At the DFT (PBEsol) level, CaZrN2 (R-3m) (on the lattice of SrZrN2) (remark: without LO-TO splitting) shows a highest phonon wavenumber at q = 0 (without LO–TO splitting) of 546 1/cm.
At the PET-OMat-S (machine-learned potential) level, SnZn7Ba2 (#115) (remark: without LO-TO splitting) shows a highest phonon wavenumber at q = 0 (without LO–TO splitting) of 156 1/cm.
At the DFT (PBEsol) level, AlPt6Zr (#123) (remark: without LO-TO splitting) shows a highest phonon wavenumber at q = 0 (without LO–TO splitting) of 252 1/cm.
At the DFT (PBEsol) level, C3H9Br2ITe (C2/c) (remark: without LO-TO splitting) shows a highest phonon wavenumber at q = 0 (without LO–TO splitting) of 3097 1/cm.